Computed values

- Ti5AlPb2 (101) in No. 140, 9.3 Å thick: r²SCAN+SOC WF 3.88 eV
- BeZnS2 (010) in No. 8, 7.2 Å thick: HSE specific surface energy 0.49 J/m2
- CaPdIn2 (001) in No. 63, 15.5 Å thick: HSE03 calculated band gap Eg 0.00 eV
- arsenious oxide (As2O3) in No. 4, isolated sheet, 1L: rVV10 valence band maximum below the vacuum level 6.24 eV
- Mg2Zn4S5Se in P1: SOGGA11-X (remark: doubtful: it includes the strain energy of another functional's geometry) energy of mixing ΔE_mix (reference states: Zn6S5Se and Mg6S5Se, both in space group R3) 3.495 meV atom⁻¹
- FeTaTe3 in P21/m: rev-vdW-DF2 density of states within about 0.2 eV of the Fermi energy 0.545 states/eV per atom, spin polarization near the Fermi level 9.33 %, largest local spin magnetic moment μ_spin 1.973 μ_B
- In4N3P in P3m1, neutral In vacancy (site 2 of 4), 32-atom cell, from the pure elements: GGA-PBEsol formation energy E_f 4.73 eV
- HP3-silicon(IV) sulfide, Cr(Si), sublattice concentration 1/8: rSCAN (remark: doubtful: it includes the strain energy of another functional's geometry) ΔE_sub 2.08 eV
- YPdAs, (100) film, about 14 Å thick (on the ordered crystal's own axes), with Tb for the outermost Y: GGA-PBEsol avg. NN distance rNN 2.655 Å, thickness d from the bottommost to the topmost atom 13.16 Å, first-neighbor distance from a substitutional site to the film's host atoms 2.715 Å
- rock-salt cadmium(II) telluride in No. 225: GGA-PBEsol reflectance at 589 nm 44.09 %, refractive index n (λ = 589 nm) 4.682, optical constant k at λ = 589 nm 1.099, refractive index n (λ = 193 nm) 1.607; vs experimental value: CdTe (F-43m): refractive index 2.67 (at 2000 nm)
- Mg4Ta3MnN8 in No. 166, P(N) (next to 3 Mg and 3 Ta), sublattice concentration 1/16: GGA-PBEsol (remark: doubtful: the cells may be in different spin or electronic states, so their differences needn't come from the stated change) spin polarization near the Fermi level 11.97 %, M_tot per cell 3.183 μ_B, largest local spin magnetic moment μ_spin 3.057 μ_B
- Co6Cu in C2/m, (001) surface, 7.3 Å film: MEAM (force field) specific surface energy 2.12 J/m2
- V6WMn in P4/mmm: r²SCAN V/N 13.1 Å³ per atom
- GaGe2Bi, (110) surface slab, thickness of about 8 Å, with substitution of the outermost Bi by Sb: HSE (remark: doubtful: this k-mesh is coarse for a metal) WF 4.49 eV
- GaAlNSb in No. 9: r²SCAN average electron effective mass 0.10 m0
- FrLiZnPo2 in No. 119: r²SCAN E_form -0.84 eV atom⁻¹
- YAgSi in Pnma, (100) surface, 14.1 Å film: r²SCAN WF 2.21 eV
- Pb2SnSe2Te in No. 164, I(Te), sublattice concentration 1/4: rev-vdW-DF2 (remark: doubtful: it includes the strain energy of another functional's geometry) ΔE_sub -0.24 eV
- Cu5ZnO8 in F-43m, neutral Cu vacancy (4-fold site), 28-atom cell, from the pure elements: GGA-PBEsol formation energy E_f 2.52 eV
- scheelite-type LiBiF4, S(F), sublattice concentration 1/16: HSE ΔE_sub 5.35 eV
- Nb4VGa3 (101) in No. 140, 6.7 Å thick: BEEF-vdW (remark: doubtful: it includes the strain energy of another functional's geometry) specific surface energy 2.21 J/m2
- diyttrium tritelluride (Y2Te3) in No. 70, (001) surface, 12.9 Å thick: HISS valence band maximum below the vacuum level 5.71 eV
- Pd4CuAl3 in P4/mmm, (110) surface, 4.3 Å film: r²SCAN specific surface energy 1.43 J/m2
- ScVCr2O6 in R3, neutral H interstitial, 40-atom cell: HISS (remark: doubtful) calculated largest eigenvalue gap in the neighborhood of the Fermi level 2.505 eV
- Ti5Si4 in No. 92, Sb(Si) (site 2 of 2), sublattice concentration 1/16: r²SCAN+D3(BJ)-ATM+SOC density of states within about 0.4 eV of the Fermi energy 0.574 states/eV per atom
- BaSrGeSe4 in No. 11, In(Ge), sublattice concentration 1/4: r²SCAN+rVV10 (remark: doubtful: it includes the strain energy of another functional's geometry) ΔE_sub 0.25 eV
- La2LuScO6 in No. 156: GGA-PBEsol E_form -3.43 eV atom⁻¹
- TiSn2Pt2Se10 in No. 12: r²SCAN+D3(BJ) mean interlayer distance 5.923 Å
- Y4As3Te in No. 194, Cl(Te), sublattice concentration 1/6: r²SCAN a-axis length 4.154 Å, cell length c 27.50 Å, avg. dopant–NN distance (6 neighbors) 3.168 Å, per-atom volume change ΔV/V0 -0.669 %
- delafossite YbAgO2, v(Yb)[0], 28-atom simulation cell, with respect to the elemental phases: GGA-PBEsol formation energy E_f 9.73 eV
- InAl3As3Sb in No. 156, Sb(As)[0] (next to 4 Al), 32-atom simulation cell, with respect to the elemental phases: DFT-LDA (remark: doubtful: it includes the strain energy of another functional's geometry) formation energy E_f 0.48 eV
- YbBi2O4I in No. 123: TM density of states within about 0.4 eV of the Fermi energy 0.568 states/eV per atom